First-principles data

At the hybrid DFT (HSE06) level, Sc₂SnO₅ (scandium tin oxide) (space group Cmc2₁) shows a calculated smallest direct gap of 3.615 eV. According to HSE12s, B2 CaO has a calculated smallest direct gap of 5.207 eV. In the lab, CaO (NaCl type, Fm-3m) shows a smallest direct gap of 6.88 eV (single crystal, 2 K, direct gap at X point). According to DD-PBE0, trigonal Li₂ZrF₆ has a calculated smallest direct gap of 11.96 eV. At the DFT (PBEsol) level, Rb₂InBiI₆ (rubidium indium bismuth iodide) (space group R3) shows a calculated smallest direct gap of 0.724 eV. According to optB88-vdW, BeZnS2 (space group P-4m2) (+1.5% uniaxial strain along [001]) has a calculated smallest direct gap of 3.205 eV. At the hybrid DFT (HSE06) level, MgHg2ZnSe4 (space group R3m) (on the lattice of MgHg2ZnS4) shows a calculated smallest direct gap of 1.253 eV. According to PBEsol+D3(BJ), Cs₅HBr₃F (space group Cm) has a calculated smallest direct gap of 3.619 eV. At the DFT (PBEsol) level, Sc₂InN₃ (scandium indium nitride) (space group C2/m) shows a calculated smallest direct gap of 1.031 eV.